formula & space group & system & method & remark & result \\
\hline
wurtzite ZnO & P63mc & interstitial Mg, charge +2, no free-carrier scattering, 1e20 defects/cm³ & HSE06 (partly with r2SCAN force constants) + T-matrix and Boltzmann transport & the same calculation in r2SCAN missed its lab check on dopants that give free carriers; the defect's scattering is probably a little low; rough, as an atom is too loosely held to be harmonic & mean phonon-defect scattering rate from the force-constant change alone (1.5 THz) 5.3 ns⁻¹; mean phonon-defect scattering rate from the force-constant change alone (2 THz) 11 ns⁻¹; mean phonon-defect scattering rate from the force-constant change alone (3 THz) 97 ns⁻¹; mean phonon-defect scattering rate from the force-constant change alone (4 THz) 110 ns⁻¹ \\
monoclinic gallium(III) oxide & - & S-for-O substitution ($\mathrm{S_{O}}$), threefold (two octahedral Ga neighbors) O site, charge +2, S relaxed off the site, no free-carrier scattering, 1e20 defects/cm³ & PBEsol (partly with r2SCAN force constants) + T-matrix and Boltzmann transport & the same calculation in r2SCAN missed its lab check on dopants that give free carriers; the defect's scattering is probably a little low; the longest shear waves are probably too slow & mean phonon-defect scattering rate from the force-constant change alone (1 THz) 0.95 ns⁻¹ \\
bixbyite indium(III) oxide & - & Co-for-In substitution ($\mathrm{Co_{In}}$), S6-symmetric In site, charge +1, 1 unpaired electron, no free-carrier scattering, 1e20 defects/cm³ & r2SCAN + T-matrix and Boltzmann transport & this method missed its lab check on dopants that give free carriers; the defect's scattering is probably a little low; leaves out scattering by the defect's spin or reorientation; the change in the bonds probably reaches beyond the atoms calculated & mean phonon-defect scattering rate from the force-constant change alone (0.5 THz) 0.0082 ns⁻¹; mean phonon-defect scattering rate from the force-constant change alone (1 THz) 0.12 ns⁻¹; mean phonon-defect scattering rate from the force-constant change alone (1.5 THz) 0.61 ns⁻¹; mean phonon-defect scattering rate from the force-constant change alone (2 THz) 2.3 ns⁻¹; mean phonon-defect scattering rate from the force-constant change alone (3 THz) 24 ns⁻¹; mean phonon-defect scattering rate from the force-constant change alone (4 THz) 47 ns⁻¹ \\
diamond (carbon) & - & Fe interstitial defect ($\mathrm{Fe_{i}}$), charge +2, no free-carrier scattering, 1e20 defects/cm³ & r2SCAN + T-matrix and Boltzmann transport & this method missed its lab check on dopants that give free carriers & mean phonon-defect scattering rate from the force-constant change alone (4 THz) 6.7 ns⁻¹; mean phonon-defect scattering rate from the force-constant change alone (6 THz) 74 ns⁻¹; mean phonon-defect scattering rate from the force-constant change alone (8 THz) 550 ns⁻¹; mean phonon-defect scattering rate from the force-constant change alone (12 THz) 230 ns⁻¹; mean phonon-defect scattering rate from the force-constant change alone (16 THz) 220 ns⁻¹; mean phonon-defect scattering rate from the force-constant change alone (24 THz) 190 ns⁻¹ \\
BN & F-43m & interstitial Si, charge +2, no free-carrier scattering, 1e20 defects/cm³ & r2SCAN + T-matrix and Boltzmann transport & this method missed its lab check on dopants that give free carriers; the defect's scattering is probably a little low & mean phonon-defect scattering rate from the force-constant change alone (3 THz) 15 ns⁻¹; mean phonon-defect scattering rate from the force-constant change alone (4 THz) 260 ns⁻¹; mean phonon-defect scattering rate from the force-constant change alone (6 THz) 180 ns⁻¹; mean phonon-defect scattering rate from the force-constant change alone (8 THz) 250 ns⁻¹; mean phonon-defect scattering rate from the force-constant change alone (12 THz) 130 ns⁻¹; mean phonon-defect scattering rate from the force-constant change alone (16 THz) 170 ns⁻¹ \\
zinc-blende aluminum phosphide & F-43m, cubic & Mg interstitial defect ($\mathrm{Mg_{i}}$), charge +2, no free-carrier scattering, 1e20 defects/cm³ & r2SCAN + T-matrix and Boltzmann transport & this method missed its lab check on dopants that give free carriers; the defect's scattering is probably a little low & mean phonon-defect scattering rate from the force-constant change alone (1 THz) 0.037 ns⁻¹; mean phonon-defect scattering rate from the force-constant change alone (1.5 THz) 0.24 ns⁻¹; mean phonon-defect scattering rate from the force-constant change alone (2 THz) 0.93 ns⁻¹; mean phonon-defect scattering rate from the force-constant change alone (3 THz) 8.5 ns⁻¹; mean phonon-defect scattering rate from the force-constant change alone (4 THz) 58 ns⁻¹; mean phonon-defect scattering rate from the force-constant change alone (6 THz) 140 ns⁻¹ \\
4H-SiC & - & substitutional manganese impurity at the carbon site, 4H polytype, quasi-cubic (k) C site, charge +1, 2 unpaired electrons, Mn relaxed off the site, like an interstitial beside a vacancy, no free-carrier scattering, 1e20 defects/cm³ & PBEsol (partly with r2SCAN force constants) + T-matrix and Boltzmann transport & the same calculation in r2SCAN missed its lab check on dopants that give free carriers; the defect's scattering is probably a little low; leaves out scattering by the defect's spin or reorientation; from a small supercell, whose images affect the defect strongly & mean phonon-defect scattering rate from the force-constant change alone (2 THz) 0.51 ns⁻¹; mean phonon-defect scattering rate from the force-constant change alone (3 THz) 3.1 ns⁻¹; mean phonon-defect scattering rate from the force-constant change alone (4 THz) 14 ns⁻¹; mean phonon-defect scattering rate from the force-constant change alone (6 THz) 200 ns⁻¹; mean phonon-defect scattering rate from the force-constant change alone (8 THz) 170 ns⁻¹; mean phonon-defect scattering rate from the force-constant change alone (12 THz) 150 ns⁻¹ \\
rock-salt magnesium oxide & - & Al interstitial defect ($\mathrm{Al_{i}}$), charge +1, no free-carrier scattering, 1e20 defects/cm³ & PBEsol (partly with r2SCAN force constants) + T-matrix and Boltzmann transport & the same calculation in r2SCAN missed its lab check on dopants that give free carriers; the defect's scattering is probably a little low & mean phonon-defect scattering rate from the force-constant change alone (2 THz) 12 ns⁻¹; mean phonon-defect scattering rate from the force-constant change alone (3 THz) 97 ns⁻¹; mean phonon-defect scattering rate from the force-constant change alone (4 THz) 350 ns⁻¹; mean phonon-defect scattering rate from the force-constant change alone (6 THz) 300 ns⁻¹; mean phonon-defect scattering rate from the force-constant change alone (8 THz) 280 ns⁻¹; mean phonon-defect scattering rate from the force-constant change alone (12 THz) 330 ns⁻¹ \\